Calculated properties

Q: What does revTPSS give for NaLiBeGeSe$_{4}$ (space group I$\bar{4}$) (-1% uniaxial strain along [001])?
A: The direction-averaged hole mass m$_{h}$ (harmonic mean) is 0.663 m0, the strain energy E$_{s}$ is 0.144 meV per atom and the uniaxial stress (tension positive) is -0.128 GPa.

Task: estimate the DFT (LDA) result for CsKNb$_{2}$O$_{6}$ (space group Amm2).
Answer: direction-averaged hole mass m$_{h}$ (harmonic mean) 1.768 m0

Task: estimate the rVV10 result for GeBi$_{2}$Sb$_{2}$Te$_{7}$ (space group P$\bar{3}$m1) (remark: doubtful: the gap is so narrow that the bands may be inverted).
Answer: direction-averaged hole mass m$_{h}$ (harmonic mean) 0.070 m0

Q: What does rVV10 give for C$_{18}$H$_{10}$Cl$_{2}$ (space group P$\bar{1}$) (at 6 GPa) (remark: doubtful: the cell isn't fully relaxed)?
A: The direction-averaged hole mass m$_{h}$ (harmonic mean) is 1.797 m0.

Task: estimate the DFT-PBEsol result for GeTeF6 (space group R-3).
Answer: direction-averaged hole mass m$_{h}$ (harmonic mean) 0.158 m0

Q: What does r2SCAN+rVV10 give for VNbO5 (space group P4/nmm)?
A: The direction-averaged hole mass m$_{h}$ (harmonic mean) is 2.180 m0.

Task: estimate the SCAN+rVV10 result for AuS$_{2}$I (space group C222$_{1}$) (remark: doubtful).
Answer: direction-averaged hole mass m$_{h}$ (harmonic mean) 0.595 m0

Q: What does DFT-r2SCAN give for SrAsH (space group R3m) (+1.5% biaxial strain in the (0001) plane)?
A: The direction-averaged hole mass m$_{h}$ (harmonic mean) is 0.292 m0, the median optical excitation energy is 4.627 eV, the strain energy E$_{s}$ is 2.197 meV per atom and the mean biaxial stress (tension positive) is 1.081 GPa.

Task: estimate the rev-vdW-DF2 result for HfZrSnS$_{6}$ (space group R$\bar{3}$).
Answer: direction-averaged hole mass m$_{h}$ (harmonic mean) 0.646 m0

Task: estimate the DFT-PBEsol result for Mg6SSeTe4 (space group P3m1) (+2.25% shear strain between [0001] and [11-20]).
Answer: direction-averaged hole mass m$_{h}$ (harmonic mean) 0.551 m0, strain energy E$_{s}$ 0.497 meV per atom and shear stress τ 0.237 GPa

Q: What does rVV10 give for C$_{3}$H$_{12}$AlN (space group R3m) (at 3 GPa) (remark: doubtful)?
A: The direction-averaged hole mass m$_{h}$ (harmonic mean) is 2.220 m0.

Task: estimate the vdW-DF2 result for monoclinic InGaAl₂BAs₅ (space group No. 8).
Answer: direction-averaged hole mass m$_{h}$ (harmonic mean) 0.346 m0

Task: estimate the TASK result for Sr$_{3}$AsClBr$_{2}$ (space group P4/mmm) (-1% biaxial strain in the (001) plane).
Answer: direction-averaged hole mass m$_{h}$ (harmonic mean) 0.503 m0

Q: What does DFT (LDA) give for NbIrSi (space group F$\bar{4}$3m)?
A: The direction-averaged hole mass m$_{h}$ (harmonic mean) is 0.361 m0, the polycrystalline shear modulus in the Voigt-Reuss-Hill approximation is 90.59 GPa, the E$_{Hill}$ is 239.8 GPa, the single-crystal elastic constant C11 is 317.6 GPa and the single-crystal elastic constant C12 is 181.1 GPa.

Q: What does vdW-DF2 give for Ag$_{6}$AsPS$_{6}$ (space group R3) (at 1.5 GPa)?
A: The direction-averaged hole mass m$_{h}$ (harmonic mean) is 0.713 m0.

Q: What does DFT-r2SCAN give for NaIn3P2Te2 (space group P-4m2)?
A: The direction-averaged hole mass m$_{h}$ (harmonic mean) is 0.851 m0.